DFT results

## bare Ru(0001), reaction Ru(EtCp)2 → Ru(EtCp)* + EtCp* (Ru(EtCp)2 = bis(ethylcyclopentadienyl)ruthenium), 1.01 nm² cell
RPBE//r²SCAN+rVV10 results
remark: r2SCAN+rVV10 missed its lab check on barriers; a higher saddle may lie on the way; a structure isn't fully relaxed; crowded by its periodic images; the adsorbed molecule has a nearly broken bond
reaction barrier from the adsorbed state: 0.77 eV

## gaseous InMe2Cl⁺, doublet, cation of: chlorodimethylindium
ωB97X-D3(BJ) results
ZPE correction: 1.929 eV